DFT results

formula  symmetry  system  functional  magnetic moment [μB per atom]
FrFeF₆  R-3  lattice parameters set to FrOsF₆ values  HISS  0.4